Calculated properties

Q: What does DFT (r2SCAN) give for the NbAu4 (0001) surface [No. 166] (11.9 Å thick film)?
A: The surface energy γ is 0.7 J/m^2.

Task: estimate the HSE06+D3(BJ) result for In3GaS4 [Cm] (remark: doubtful: it includes the strain energy of another functional's geometry).
Answer: excess enthalpy over a mechanical mixture of R-3m GaS and R-3m InS 17.02 meV/atom

Task: estimate the rev-vdW-DF2 result for Mn2N [P-31m].
Answer: density of states within about 0.4 eV of the Fermi energy 0.826 states/eV per atom, spin polarization P close to the Fermi level 6.54 % and max. atomic spin moment m_s 2.077 μ_B
As measured, Mn2N (orthorhombic, Pbcn) has an ordered moment of 1.6 μB (for Mn, 120 K).

Q: What does hybrid DFT (HSE06) give for Rb2AuBi [Cmcm]?
A: The theoretical largest energy gap near the Fermi level is 1.287 eV and the theoretical energy of the lowest unoccupied state relative to the highest occupied state is 1.287 eV.

Task: estimate the rMS-RPBEl result for ordered Hf0.5Ti1.5Mn [No. 123].
Answer: density of states within about 0.2 eV of the Fermi energy 1.024 states/eV per atom

Task: estimate the MACE-MPA-0 (machine-learned potential) result for a neutral zinc antisite on the titanium site (site 2 of 5) in Ti12ZnGa3 [No. 123] (32-atom cell, chemical potentials of the pure elements).
Answer: ΔE_f 0.1 eV

Q: What does HSEsol give for a titanium atom occupying a tungsten lattice site (site 3 of 5) in ordered WGe0.2Si1.8 [No. 107] (doped with 10% titanium)?
A: The density of states within about 0.4 eV of the Fermi energy is 0.145 states/eV per atom.

Q: What does r2SCAN+rVV10 give for Rb3NbS2Te2 [No. 42]?
A: The formation energy per atom is -1.2 eV/atom.

Q: What does DFT (r2SCAN) give for the CaRuNiGa2 (100) surface [No. 119] (6.2 Å thick film)?
A: The surface energy γ is 1.6 J/m^2.

Q: What does DFT-PBEsol give for Ba2Sr2IrS6 [No. 155]?
A: The formation energy per atom is -1.6 eV/atom.

Q: What does r2SCAN+D3(BJ) give for Ta2BSe2 [No. 166]?
A: The density of states within about 0.2 eV of the Fermi energy is 0.301 states/eV per atom.

Q: What does DFT-PBEsol give for a selenium atom occupying an arsenic lattice site in Sc3AsTe3 [No. 11] (sublattice concentration 1/4)?
A: The density of states within about 0.4 eV of the Fermi energy is 0.277 states/eV per atom.